AgCuAl₄ in No. 123 by DFT-PBEsol (remark: without LO-TO splitting) -> maximum zone-center phonon frequency (no LO-TO splitting) 316 cm-1
SrMgZn₂ in No. 166 by MACE-MPA-0 (machine-learned potential) (remark: without LO-TO splitting) -> maximum zone-center phonon frequency (no LO-TO splitting) 241 cm-1
Ta₃TiW₄ in No. 65 by DFT-PBEsol -> Debye characteristic temperature from elastic data 264.3 K
Na2MoO2S2 in C2/c by DFT-r2SCAN -> volume per atom 21.0 Å3/atom
Cs₂Y₂MgZnSe₆ in No. 38 by DD-r²SCANH -> computed bandgap 4.05 eV
RbAgBr2 in P4/nmm by MACE-MPA-0+D3(BJ) (machine-learned potential) (remark: without LO-TO splitting) -> maximum zone-center phonon frequency (no LO-TO splitting) 169 cm-1
SnReS4 in R3m by rVV10 -> E_form -0.24 eV per atom
L10 manganese aluminum, -0.5% axial strain in the [100] direction by HISS -> D(E) averaged from about 0.2 eV below to about 0.2 eV above EF 0.315 states/eV per atom, electron spin polarization in an energy window around EF -8.77 %, maximum local spin moment 4.334 μB [expt.: unstrained MnAl (τ, P4/mmm): ordered moment 1.94 μB (for Mn)]
Ag₂SnPbBr₆ in No. 8, +2% equibiaxial strain in (001) by r²SCAN+rVV10 -> volume per atom 35.2 Å3/atom
In2AlGaB2As6 in P1 by DFT-r2SCAN -> E_form -0.19 eV per atom
MgFeNi₂C in No. 123 by DFT (LDA) -> computed bandgap 0.00 eV
Mg₄IrPtIn₂ in No. 187 by r²SCAN+SOC -> volume per atom 19.4 Å3/atom
TaIrCu in No. 63 by PET-OMAD-S (machine-learned potential) (remark: without LO-TO splitting) -> maximum zone-center phonon frequency (no LO-TO splitting) 274 cm-1
AsSeBr in No. 11 by HSE06+D3(BJ) -> computed bandgap 1.53 eV
Y₃Au₂Ag in No. 123 by DFT-r2SCAN -> E_form -0.74 eV per atom
Mg2CdZnSe4 in P-4m2, -2% biaxial strain in the (110) plane by r²SCAN+D3(BJ) -> computed min. direct gap 2.185 eV
Hf2Nb2CN3 in Pmm2 by DFT-PBEsol -> E_form -1.36 eV per atom
SrMgPtGe₂ in No. 119, (001) in-plane biaxial strain of +2.25%, no out-of-plane cell relaxation by HSE12 -> lowest zone-centre optic mode frequency (negative when imaginary) 63.71 cm-1
Ga5AlP4Sb2 in Pmm2, -1.5% biaxial strain in the (001) plane by DFT-HSE06 -> computed min. direct gap 1.038 eV, strain energy 4.193 meV atom⁻¹, direction-averaged in-plane stress σip (positive for tension) -1.985 GPa
MgZr₃ in No. 63 by DFT-PBEsol -> volume per atom 22.1 Å3/atom
RuSi in Pnma by DFT-HSE06 (remark: doubtful: it includes the strain energy of another functional's geometry) -> E_form -0.72 eV per atom [expt.: RuSi (phase not stated): formation enthalpy -67 kJ/mol, or -0.347 eV/atom (298 K)]
Mg₂PbSiP₄ in No. 82, using the Mg₂PbSiAs₄ cell parameters by DFT-r2SCAN -> average distance from each atom to its closest neighbor 2.447 Å, ⟨d⟩ from the P site to its 4 NNs 2.582 Å
SrSF6 in C2/m by DFT-HSE06 -> volume per atom 17.6 Å3/atom
NbSe (niobium monoselenide) in No. 187 by PBEsol+DMFT -> largest persistent d-electron local moment in the paramagnet 0.139 μB, largest instantaneous d-electron local moment 1.752 μB, quasiparticle mass enhancement 1.150